Calculated properties

Within DFT (PBEsol), the neutral O_i defect in La3Pt2Zn4 (C2/m) (27-atom cell, μi = μi(pure element)) is found to have a ΔEf of -3.93 eV. A neutral Sc-on-Hf antisite in ScHf2Co4Si4 (C2/m) (33-atom cell, from the pure elements) was studied in HSE06 hybrid DFT (remark: doubtful: it includes the strain energy of another functional's geometry), where its ΔEf equals 0.26 eV. The neutral V_Sb defect (site 2 of 4) in InGa5Sb6 (R3) (24-atom cell, μi = μi(pure element)) was studied in optB88-vdW (remark: doubtful: it includes the strain energy of another functional's geometry), where its ΔEf equals 2.23 eV. The neutral Te_Ge defect in Ag2GeTe3 (Cm) (30-atom cell, μi = μi(pure element)) was studied in DFT (PBEsol), where its ΔEf equals 0.87 eV. A neutral Ru vacancy (next to 2 Ir and 10 Ru) in Ru5Ir (P-62m) (36-atom cell, Ir-rich) was studied in r2SCAN+SOC, where its ΔEf equals 2.53 eV. Within r2SCAN meta-GGA, the neutral Bi_P defect in Ba5Bi2P (P-1) (32-atom cell, μi = μi(pure element)) is found to have a ΔEf of 0.64 eV. Within rev-vdW-DF2, the neutral Al_Ni defect (site 1 of 3) in Ru2CoNi3Al6 (P3m1) (36-atom cell, μi = μi(pure element)) (remark: doubtful: it includes the strain energy of another functional's geometry) is found to have a ΔEf of 1.37 eV. Within PET-OMat-S (machine-learned potential), the neutral V_Ca defect in CaPb3 (Pm-3m) (calcium-rich, 32 atoms/cell) is found to have a ΔEf of 1.60 eV.